S in P3_221, No. 154 by r²SCAN+rVV10 => ΔHf 0.02 eV/atom; vs experimental value: S (monoclinic, P21/c): formation enthalpy 0.3 kJ/mol (298 K, relative to rhombic S)
Ca2Mg3Pt2 in C2/m, No. 12 by r2SCAN => ΔHf -0.74 eV/atom
IrNSr2 in P4/mmm, No. 123 by r²SCAN+rVV10 => ΔHf -0.61 eV/atom
Zr3Cu4Sn2 in P-62m by r2SCAN => ΔHf -0.31 eV/atom
CrMnP2 in Pmc2_1, No. 26 by r2SCAN => ΔHf -0.54 eV/atom
Zr in P6_3/mmc, No. 194 by r2SCAN => ΔHf 0.07 eV/atom
Ag3Ga5In2 in C2/c, No. 15 by r2SCAN => ΔHf 0.06 eV/atom
Cl2F4Tl2W in C2/m, No. 12 by r²SCAN+U => ΔHf -2.04 eV/atom